DFT results

formula & space group & theory & remark & formation enthalpy [eV/atom] \\
\hline
tetragonal W4Rh & I4/mmm & HSE & doubtful: it includes the strain energy of another functional's geometry & 0.2 \\
PdCu4Sn & F-43m & r²SCAN & - & -0.1 \\